Simulation summary

We ran DFT-PBEsol on TiVRh (P2/c) (-1.5% biaxial strain in the (001) plane) and found that its DOS within ~0.4 eV of EF is 1.018 states/eV per atom, its total energy per atom referenced to zero strain is 5.605 meV per atom and its avg. in-plane stress (+ = tension) is -4.351 GPa.

When UFeAl (P-62m, No. 189) is calculated with DFT-PBEsol, the volume is 15.7 Å^3/atom.

As measured, BaWO4 (I41/a) has a formation enthalpy of -402 kcal/mol (298 K). When tetragonal barium tungstate is calculated with DFT-PBEsol, the ΔHf is -2.70 eV atom⁻¹.

When C3H9IPb (P21/m, No. 11) is calculated with rVV10, the volume is 13.0 Å^3/atom.

We ran DFT-r2SCAN on TaNb2MoCo8 (P3m1, No. 156) (at 2.5 GPa) and found that its magnetic moment per atom is 1.19 μB/atom.

We ran DFT-r2SCAN on Ga4N3P (R3m) (at 6 GPa) and found that its a is 3.295 Å, its lattice constant c is 32.90 Å, its ρ is 5.665 g/cm^3, its average nearest-neighbor distance is 1.974 Å, its shortest N–neighbor distance in the first coordination shell is 1.927 Å and its distance from nitrogen to the furthest atom in its first coordination sphere is 1.992 Å.

We ran DFT-HSE06 on Nb2Sn (P63/mmc, No. 194) (remark: doubtful: it includes the strain energy of another functional's geometry) and found that its ΔHf is -0.09 eV atom⁻¹.

We ran PET-OMat-S (machine-learned potential) on TiCo2RuSi5 (P3m1, No. 156) (remark: doubtful: it relaxed to a cell whose proportions differ from the given one's by over 8%) and found that its polycrystalline shear modulus in the Voigt-Reuss-Hill approximation is 41.86 GPa, its E_VRH is 115.1 GPa, its C11 is 186.6 GPa, its C12 is 118.0 GPa, its C13 is 143.9 GPa and its C33 is 220.7 GPa.